First-principles data

## ZnInGaO4 (R3m), N on O's site, ordered model, (3 Ga + 1 Zn)-coordinated O site, neutral, 1 unpaired electron, 1e20 defects/cm³
r2SCAN + T-matrix and Boltzmann transport results
remark: this method missed its lab check; leaves out scattering by the defect's spin or reorientation; the real, disordered material conducts heat much less well
mean phonon-defect scattering rate τ⁻¹ at 1.5 THz from the mass perturbation V_M alone: 0.00040 ns⁻¹